| Crystal | Symmetry | System | Method | Workfunction [eV] |
|---|---|---|---|---|
| GaTi$_{2}$Ge$_{3}$ | C222, No. 21 | (0 1 1) face | r2SCAN meta-GGA | 4.32 |
| GaHf$_{4}$C$_{2}$ | P6$_{3}$/mmc, No. 194 | (10$\bar{1}$0) face | r2SCAN meta-GGA | 3.56 |
| Ca3Hg | Pnma | (011) surface | r2SCAN meta-GGA | 2.84 |
| Ga$_{3}$Co$_{6}$Fe | P2$_{1}$/m, No. 11 | (0 1 0) face | r2SCAN meta-GGA | 4.73 |
| Rh$_{2}$Hf$_{3}$C$_{2}$ | P$\bar{3}$m1, No. 164 | (01$\bar{1}$2) face | r2SCAN meta-GGA | 3.66 |
| Fe$_{3}$Ge | Fm$\bar{3}$m, No. 225 | (1 1 0) face | r2SCAN meta-GGA | 4.62 |
| CuHfSiAs | P4/nmm, No. 129 | (1 1 1) face | r2SCAN meta-GGA | 4.37 |
| ZrCuGe2 | P4/nmm | (112) surface | r2SCAN meta-GGA | 4.46 |
| Al$_{5}$Ni$_{2}$Zr | I4/mmm, No. 139 | (1 0 1) face, without spin polarization | r2SCAN meta-GGA | 4.51 |
| Mg$_{5}$SrSi$_{2}$ | Immm, No. 71 | (1 3 0) face | r2SCAN meta-GGA | 3.52 |
| Ni$_{2}$Mn | I4$_{1}$/amd, No. 141 | (1 0 0) face | r2SCAN meta-GGA | 4.36 |
| Al$_{2}$Ga$_{2}$La | I4/mmm, No. 139 | (1 1 4) face | r2SCAN meta-GGA | 3.63 |